DFT results

* Ba₆PdAg(0001) surface (No. 163), outermost layer a half-occupied layer of Ag, subsurface 3 Ba: DFT-r2SCAN scalar surface stress ½ Tr f (positive if tensile) -0.1 N/m
* Zr₄N(001) surface (No. 64), outermost layer a half-occupied layer of N, subsurface Zr: DFT-r2SCAN scalar surface stress ½ Tr f (positive if tensile) 1.0 N/m